Compound, Functional, Aluminum-chlorine distance in the activated complex (bond being broken) [angstrom], Magnitude of the imaginary frequency at the transition state in the rigid-slab approximation [cm^-1], q_Bader(ads) at the TS [e], ZPVE correction to the forward barrier height [eV]
"Cl atom transfer from adsorbed AlCl2I to the Al-terminated NiAl(100) surface, leaving AlClI*", rev-vdW-DF2, 3.24, 89, -1.50, -0.02